Computed values

compound & system & functional & distance from Ni to its nearest bonded Al neighbour [Å] & largest bonded Ni–Al distance [Å] & minimum bond distance r$_{min}$(Ni–Ni) [Å] & max. Ni-Ni bond distance [Å] & surface–adsorbate Ni–C bond length [Å] \\
\hline
pristine NiAl (110) facet & surface Ni atom (bonded to 6 Al and 3 Ni, and to 2 C of the adsorbate; level with the adsorbate-free surface's top heavy atom) beside intact adsorbed thiophene, coverage 1.08 × 10¹⁴ cm⁻² & r²SCAN+rVV10 & 2.39 & 2.72 & 2.71 & 2.82 & 2.09 \\